GeSiCSn (space group Pmn2_1), V(Sn)^{×} center, 32 atoms/cell | PBEsol | maximum host-atom displacement 0.381 Å
CoNi2TeO6 (space group R3), Ni(i)^{×} center, 40 atoms/cell | PBE (remark: doubtful) | maximum host-atom displacement 0.371 Å
Cu2ScAlO4 (space group P2/m), neutral O interstitial, 32-atom cell | PBEsol | maximum host-atom displacement 0.383 Å
RuFeCl6 (space group P-31m), neutral H interstitial, 24-atom cell | rev-vdW-DF2 | maximum host-atom displacement 0.335 Å
PdNiSi4 (space group R-3m), neutral Pd interstitial, 24-atom cell | PBEsol | maximum host-atom displacement 2.388 Å
Hg5In2Te8 (space group I-4m2), Hg(i)^{×} center, 30 atoms/cell | PBEsol | maximum host-atom displacement 0.409 Å
ordered In0.5Ga0.5P (space group Cm), P(i)^{×} center, 36 atoms/cell | PBE | maximum host-atom displacement 1.226 Å
hafnium indium carbide MAX phase (space group P6_3/mmc), C(i)^{×} center, 32 atoms/cell | r²SCAN | maximum host-atom displacement 0.207 Å